DFT results

- 4H-SiC, carbon monovacancy (V_C), 4H, hexagonal C site, charge state +2: HSE06 (partly with r2SCAN force constants) + T-matrix (remark: not checked against measurements; the defect's scattering is probably a little low; a charged defect's resonance can depend on the cell's size; from a small supercell, whose images affect the defect strongly; a lower structure may have been missed; this charge state may not be the stable one) lowest phonon resonance frequency (sharp or broad resonance) in the scattering phase shifts 5.5 THz